Computed values

We ran ωB97X-D3(BJ) on the TS for the gas-phase reaction of Si(OCH₃)₃(CH₂CH₂CH₃) with Si(NH₂)₄ to give Si(NH₂)(OCH₃)₂(CH₂CH₂CH₃) and Si(NH₂)₃(OCH₃) (singlet path, step 2 of 2; second reactant: a molecular model of an amino group; surface modeled: silicon nitride) and found that its Si–O distance (bond formed in the reaction) is 1.74 Å and its MBO of the Si–O bond that forms in the reaction is 0.89.

We ran B3LYP-D4/C-PCM on the intermediate in the aqueous cleavage of the Si-O bond of Si(OH)3-OSi(OH)3 (a cluster model of SiO2) by OH⁻ with N(CH3)4⁺ (3 further explicit waters, etchant at 1 mol/L, its parts already together, associative path; at this point: adduct) and found that its length of the Si–O bond to the leaving group is 1.662 Å.

We ran B3LYP-D4/C-PCM on the second transition state in the aqueous cleavage of the Si-O bond of Si(OH)3-OSiH3 (a cluster model of SiO2) by acid hydrolysis with H3O⁺ (2 further explicit waters, etchant at 1 mol/L, associative path; at this point: Si-O breaks and H transfer) and found that its length of the Si–O bond to the leaving group is 2.079 Å and its imaginary frequency magnitude is 449 cm⁻¹.

When the second intermediate in the aqueous cleavage of the Si-O bond of SiF3-OSiH3 (a cluster model of SiO2) by F⁻ (3 further explicit waters, etchant at 1 mol/L, associative path; at this point: adduct) is calculated with B3LYP-D4/C-PCM, the length of the Si–O bond to the leaving group is 1.738 Å.

We ran B3LYP-D4/C-PCM on the intermediate in the aqueous cleavage of the Si-O bond of Si(OCH3)2(CH=CH2)-OCH3 by acid hydrolysis with H3O⁺ (3 further explicit waters, etchant at 1 mol/L, associative path; at this point: adduct) and found that its length of the Si–O bond to the leaving group is 2.089 Å.

We ran B3LYP-D4/C-PCM on the second transition state in the aqueous cleavage of the Si-O bond of Si(CH3)(OH)2-OSi(OH)3 (a cluster model of a low-k organosilicate) by F⁻ (3 further explicit waters, etchant at 1 mol/L, associative path; at this point: Si-O breaks) and found that its length of the Si–O bond to the leaving group is 2.270 Å and its imaginary frequency magnitude is 137 cm⁻¹.

When the intermediate in the aqueous cleavage of the Si-O bond of Si(OSiH3)2(OH)-OSiH3 (a cluster model of SiO2) by water (helped by NH3) (3 further explicit waters, etchant at 1 mol/L, associative path; at this point: adduct) is calculated with B3LYP-D4/C-PCM, the length of the Si–O bond to the leaving group is 1.806 Å.

We ran B3LYP-D4/C-PCM on the third intermediate in the aqueous cleavage of the Si-O bond of SiF3-OSi(OH)2F (a cluster model of SiO2) by acid hydrolysis with H3O⁺ (3 further explicit waters, etchant at 1 mol/L, associative path; at this point: adduct) and found that its length of the Si–O bond to the leaving group is 1.916 Å.

When an intermediate of the gas-phase reaction Si(OCH3)3(CH2CH2CH3) + cyclo[OSiH2OSiH2OSiH2] → Si(OCH3)2(CH2CH2CH3)(OSiH2OSiH2OSiH2OCH3) (singlet, with both the old and the new bonds; second reactant: a molecular model of a siloxane ring of three Si; surface modeled: silica) is calculated with ωB97X-D3(BJ), the Si···O separation for the longer bond made in the reaction is 1.98 Å and the Si-O Mayer index, longer of the reaction's new bonds is 0.46.

When the third transition state in the aqueous cleavage of the Si-O bond of SiH2(OSiH3)-OSiH3 (a cluster model of hydrogen silsesquioxane) by HF with H3O⁺ (3 further explicit waters, etchant at 1 mol/L, its parts already together, associative path; at this point: Si-O breaks and 3 H transfers) is calculated with B3LYP-D4/C-PCM, the length of the Si–O bond to the leaving group is 1.802 Å and the imaginary frequency magnitude is 568 cm⁻¹.

When the first transition state in the aqueous cleavage of the Si-O bond of Si(OH)3-OAl(OH)2(H2O) (a cluster model of a silicate of Al) by acid hydrolysis with H3O⁺ (3 further explicit waters, etchant at 1 mol/L, associative path; at this point: Si-O forms and 2 H transfers) is calculated with B3LYP-D4/C-PCM, the length of the Si–O bond to the leaving group is 1.733 Å, the imaginary frequency magnitude is 126 cm⁻¹, the d(Si–O) of the forming bond is 2.268 Å and the forming bond–leaving group bond angle is 177 deg.

When the first intermediate in the aqueous cleavage of the Si-O bond of SiF2-O in the ring SiF2O(SiH2O) (a cluster model of strained SiO2) by HF (3 further explicit waters, etchant at 1 mol/L, associative path; at this point: adduct) is calculated with B3LYP-D4/C-PCM, the length of the Si–O bond to the leaving group is 1.863 Å.